Simulation summary

Formula; Theory; Remark; Standard deviation over sites of the effective correlation energy U [eV]
one N atom replacing one O atom in amorphous In-Ga oxide (In:Ga atomic ratio 1:5); DD-PBE0; "a learned potential made the glass; not checked against measurements, and a related check on crystals missed; a single hole may be bound too weakly"; 0.58